DFT results

Task: estimate the HSE06-D3(BJ)//r2SCAN+rVV10 result for the reaction BH3(g) → BH2* + H* (dissociative adsorption) at the two atoms of one dimer (bare Si and bare Si) on clean Si(001)-2×1, strained by +1.5% in its plane (2.44 nm² cell) (remark: r2SCAN+rVV10 missed its lab check on barriers).
Answer: energy barrier measured from the adsorbed state 0.08 eV, ΔETS with reactants at infinite separation as reference -2.09 eV and backward reaction barrier 0.02 eV

Q: What does r2SCAN + Boltzmann transport with a constant mean free path give for Pd2Al [No. 62] (r²SCAN geometry, b < a < c setting) (remark: not checked against measurements)?
A: The relative resistivity change in a transverse magnetic field (orbital effect, averaged over three axes, B times mean free path of 100 T nm) is 1.7 %, the relative resistivity change in a transverse magnetic field (orbital effect, averaged over three axes, B times mean free path of 1000 T nm) is 41 %, the orbital magnetoresistance with field parallel to current (average of three axes, B times mean free path = 100 T nm) is 1.2 % and the orbital magnetoresistance with field parallel to current (average of three axes, B times mean free path = 1000 T nm) is 24 %.

Q: What does PBE0-D3(BJ)/SMD//B3LYP-D4 give for the aqueous cleavage of the Si-O bond of SiH3-OSiH3 (a cluster model of hydrogen silsesquioxane) by water (3 further explicit waters, in pure water, associative path) (remark: this method missed its lab check; the change with temperature is unreliable)?
A: The log10 of the reaction rate per bond in 1/s from the Eyring equation for pure water at 80 °C is -0.2 and the log10 of the reaction rate per bond in 1/s from the Eyring equation for pure water at 160 °C is 0.7.

Q: What does r2SCAN+rVV10 give for the perovskite modification of SrTiO3 ((001) film at +1% biaxial strain, space group Ima2, pseudocubic axes a ≤ b) (remark: not checked against measurements)?
A: The unit-cell dimension a is 3.936 Å, the unit-cell edge length b is 3.936 Å, the c is 3.868 Å, the volume per formula unit is 59.93 Å^3 and the average cation–anion–cation bond angle between linked octahedra is 171.4 °.

Task: estimate the ωB97M-V/SMD//B3LYP-D4 result for the aqueous cleavage of the Ta-O bond of TaO(OH)2-OTaO(OH)2 (a cluster model of Ta2O5) by oxalic acid (3 further explicit waters, etchant at 1 mol/L) (remark: this method missed its lab check; includes the metal's uptake of water; the metal may hold too few waters; forms with a further bridge, which can be much lower, were left out).
Answer: E_elec(RC) rel. to isolated reactants -132.6 kJ mol⁻¹ and product complex (PC) electronic energy relative to infinitely separated reactants -175.2 kJ mol⁻¹

Task: estimate the r2SCAN+rVV10 result for HfCl4 adsorbate on a bare β-Si3N4(10-10) slab (coverage 0.76 per nm², reacted: split into HfCl2 (on N and Si) and 2 × Cl (on Si), 2 Hf-Cl bonds opened) (remark: not checked against measurements; other products may be lower).
Answer: reaction energy for chemisorption from the gas, with reaction at the surface (negative = exothermic) -6.36 eV

Task: estimate the LAK on r2SCAN geometries result for an O atom (bonded to 1 In, 1 Ga and 2 Zn; 2.74 Å from the defect) at interstitial H (charge +1; as a hydroxyl; nearest metals In at 2.4 Å, In at 2.6 Å, Zn at 2.8 Å, Zn at 2.8 Å and Ga at 2.8 Å) in a-InGaZnO4 obtained at a quenching rate of 270 K ps⁻¹ (remark: such values missed their lab check; a learned potential made the glass).
Answer: NQCC C_Q for ¹⁷O -2.38 MHz

Task: estimate the r2SCAN result for an O atom (bonded to 1 In, 1 Ga and 1 Zn at 1.83 to 2.20 Å) in amorphous In-Ga-Zn-O (In:Ga:Zn = 1:3:2) (defect-free quenched configuration #4) (remark: such values missed their lab check; a learned potential made the glass).
Answer: NQCC C_Q for ¹⁷O 4.08 MHz and electric field gradient asymmetry parameter 0.12